Task: estimate the DFT (PBEsol) result for Hf₀.₅Zr₀.₅O₂ in the polar orthorhombic Pca2_1 phase (film orientation (101), -3% biaxial strain, single quasi-random Hf₁₆Zr₁₆O₆₄ supercell, lowest unconstrained path located for switching 32 formula units) (remark: not checked against measurements; the path passes a structure below both polar states; its saddle is one of uniform reversal).
Answer: switching barrier E_b 20.4 meV per formula unit